Computed values

EAM (force field) gives the Pd-Pt-Ni compound Pd<sub>3</sub>PtNi<sub>6</sub> (space group Cm) (Cm chemical order, 36% hetero-pairs) an energy relative to the Pm order with 54% unlike pairs of -9.564 meV/atom.
DFT-r2SCAN gives TiSi<sub>3</sub>O<sub>8</sub> (space group P2/m) ((001) plane strained biaxially by +0.5%) (remark: doubtful) an electron effective mass of 1.20 electron masses.